First-principles data

| crystal | symmetry | functional | density of states within about 0.4 eV of the Fermi level [states/eV per atom] |
|---|---|---|---|
| Sn | Pm-3m | rev-vdW-DF2 | 0.591 |